| formula | space group | system | method | remark | result | experiment |
|---|---|---|---|---|---|---|
| Hf2AuAl3 | R-3m | - | r²SCAN | - | density of states within about 0.4 eV of the Fermi level 0.574 states/eV per atom | - |
| InGa₂Al₂As₅ | R3m | - | PBEsol+D3(BJ) | - | calculated widest gap near the Fermi level 0.495 eV; calculated gap between filled and empty levels 0.495 eV | - |
| InGaSSe | R3m | 2D form, 2-layer stack | PBEsol+D3(BJ) | doubtful | electron affinity 4.41 eV | - |
| ordered Sn₀.₂Si₀.₈ | Cm | neutral point defect Oᵢ, 30-site supercell, μ_Si at the Si-rich limit | GGA-PBE | - | formation energy -2.96 eV | - |
| GaVC₂ | R3m | point defect Nb_V, 1 out of 7 | GGA-PBEsol | - | mean distance from the doped site to its 4 nearest neighbours 2.046 Å; change in volume per atom 1.473 % | - |
| Ta₃TiC₄ | Cmmm | neutral point defect V_Ta (site 1 of 2), pure-element reservoirs, 32-atom supercell | PET-MAD-S 1.6 (machine-learned potential) | - | formation energy 5.04 eV | - |
| Mo₄S₂Se₅Te | P3m1 | point defect Cl_S (site 1 of 2), 1 out of 6 | r2SCAN+D3(BJ) | - | substitution energy 1.00 eV | - |
| rock-salt LuSe | Fm-3m | (110) surface, 15.9 Å film | GGA-PBE | - | work function 3.39 eV | - |
| ordered WS₁.₅Se₀.₅ | Cm | - | LDA | - | calculated smallest direct gap 1.469 eV | - |
| Al2B4P5N | Cm | - | GGA-PBE | - | hole mass (harmonic mean over directions) 0.398 m_e; energy of mixing from Al6P5N and B6P5N in the P31m structure 80.56 meV/atom | - |
| PdP₂ (100) surface | C2/c | thickness t = 5.9 Å | r²SCAN | - | ionization energy 5.10 eV | - |
| ordered Sc₀.₅Ga₀.₅N (001) surface | Fd3̄m | thickness t = 10.9 Å | GGA-PBE | - | electron affinity 2.93 eV | - |
| NbWMoSi₆ (100) surface | Fmm2 | thickness t = 9.1 Å | PW91 | - | density of states within about 0.2 eV of the Fermi level 0.563 states/eV per atom | - |
| Si2N2O | Cmc21 | (010) surface, 5.5 Å film | GGA-PBEsol | - | ionization energy 6.41 eV | - |
| HfWC | - | (11-20) film, about 8 Å thick, with Ta for the outermost Hf | GGA-PBE | - | work function 3.84 eV | - |
| rhombohedral ZnIn₂S₄ | - | - | r2SCAN+D4 | - | calculated band gap 0.61 eV | band gap = 2.86 eV (300 K, direct, allowed, optical) |